DFT results

1. Cl-covered Ge(001)-2×1, neutral S atom on Ge's site, 1.28 nm² cell: r2SCAN+rVV10 ⟨d(S–host)⟩ for S in atomic layer 2 2.38 angstrom, average S bond length to host neighbours, layer 4 (under a dimer row) 2.50 angstrom, average S–host bond length for S in the sixth atomic layer 2.52 angstrom, mean nearest-neighbour S–host distance in the ninth atomic layer 2.53 angstrom, mean sulfur–host bond length in the top atomic layer without the Cl on that site 2.40 angstrom